Computed values

Formula & Case & Functional & Ta-Ge distance [Å] & Shortest Ta-Cl distance (center to ligand) [Å] & Longest Ta-Cl distance (center to ligand) [Å] & Smallest Cl-Ta-Cl angle [degrees] & Largest Cl-Ta-Cl angle [degrees] & Smallest Cl-Ta-Ge angle [degrees] \\
\hline
gaseous Ta(GeH3)Cl4 & name: tetrachloro(germyl)tantalum & ωB97X-D3(BJ) & 2.643 & 2.270 & 2.296 & 94 & 161 & 79 \\